Mg$_2$MnSe$_3$ (space group #8), neutral V$_\text{Mg}$, 30-atom host supercell, chemical potentials taken from the elemental phases; DFT-PBEsol (remark: not the ground state; doubtful: it relaxed to a cell whose proportions differ from the given one's by over 8%); defect formation enthalpy ΔH$_f$ 3.66 eV
Ti$_2$VC (space group #194), neutral antisite vanadium on the titanium sublattice, 32-atom host supercell, chemical potentials taken from the elemental phases; DFT (LDA) (remark: doubtful: it includes the strain energy of another functional's geometry); defect formation enthalpy ΔH$_f$ 0.22 eV
K$_2$TiNbO$_6$ (space group #99), neutral V$_\text{O}$ (site 4 of 4), 30-atom host supercell, chemical potentials taken from the elemental phases; DFT-PBEsol (remark: doubtful); defect formation enthalpy ΔH$_f$ 0.09 eV
Ga$_3$Al$_4$N$_7$ (space group #12), neutral V$_\text{Al}$ (site 1 of 2), 42-atom host supercell, chemical potentials taken from the elemental phases; DFT-HSE06 (remark: doubtful: it includes the strain energy of another functional's geometry); defect formation enthalpy ΔH$_f$ 8.86 eV